[DFT-r2SCAN] RuSrO3 (R-3m): density of states within about 0.4 eV of the Fermi level = 0.595 states/eV per atom
[DFT-PBEsol] ordered Si3.5Ge1.5C2 (P1): density of states within about 0.4 eV of the Fermi level = 0.149 states/eV per atom
[HISS] Al2CoRu (Pmm2), neutral ruthenium antisite on the cobalt site (next to 8 Al, 4 Co and 2 Ru), 24 atoms per supercell: density of states within about 0.4 eV of the Fermi level = 0.288 states/eV per atom
[DFT-PBEsol] Co2YP2 (P-3m1), neutral vacancy on the cobalt sublattice, 30 atoms per supercell: density of states within about 0.4 eV of the Fermi level = 0.665 states/eV per atom
[MS-PBEl] Ni3RuSi8 (Fmmm), neutral vacancy on the silicon sublattice (site 1 of 2), 24 atoms per supercell: density of states within about 0.4 eV of the Fermi level = 0.293 states/eV per atom
[SCAN+rVV10] Cu2SnTe3 (Cm): density of states within about 0.4 eV of the Fermi level = 0.188 states/eV per atom
[DFT-r2SCAN] GaRhY (Pnma), neutral gallium antisite on the rhodium site, 24 atoms per supercell: density of states within about 0.4 eV of the Fermi level = 0.505 states/eV per atom
[HSE06+D3(BJ)] ZrTiSe4 (P2/m), Re substituting for Ti, 1 in 4: density of states within about 0.4 eV of the Fermi level = 0.082 states/eV per atom, spin polarisation near the Fermi level = -31.77 %, net spin moment of the cell = 2.985 μB, largest spin moment on one atom = 1.904 μB
[DFT-PBEsol] HfTi3Cr2Ir2 (I4mm): density of states within about 0.4 eV of the Fermi level = 0.772 states/eV per atom, shear modulus (Hill average) = 89.26 GPa, Young's modulus (Hill average) = 234.5 GPa, energy of mixing from Hf2CrIr and Ti2CrIr in the P4/mmm structure = 27.28 meV/atom, Poisson's ratio (Hill average) = 0.314, longitudinal speed of sound in a polycrystal = 5.328 km/s
[vdW-DF-cx] Sn2Ag2La (P4/nmm), indium-on-tin substitution (4-fold site), In doping level: 12.5%: density of states within about 0.4 eV of the Fermi level = 0.410 states/eV per atom
[DFT-PBEsol] TiAlCuS4 (Imma), neutral titanium antisite on the aluminum site, 28 atoms per supercell: density of states within about 0.4 eV of the Fermi level = 0.317 states/eV per atom
[LDA+U] delafossite PdCoO2 (R-3m): density of states within about 0.4 eV of the Fermi level = 0.215 states/eV per atom
[DFT-PBEsol] Ba5SnGe2 (Fmmm), Cu substituting for Ge, 1 in 8: density of states within about 0.4 eV of the Fermi level = 0.626 states/eV per atom, spin polarisation near the Fermi level = 8.89 %, largest spin moment on one atom = 0.024 μB
[HSE12] GaIr6Ru (P4/mmm): density of states within about 0.4 eV of the Fermi level = 0.377 states/eV per atom
[vdW-DF-cx] NbTi4ZrN6 (P2/m), neutral vacancy on the titanium sublattice (site 1 of 2), 24 atoms per supercell: density of states within about 0.4 eV of the Fermi level = 0.362 states/eV per atom
[DFT-r2SCAN] Pt2Ni3CuAl6 (Amm2), Mn substituting for Pt (next to 8 Al, 1 Cu, 1 Ni and 4 Pt), 1 in 4: density of states within about 0.4 eV of the Fermi level = 0.311 states/eV per atom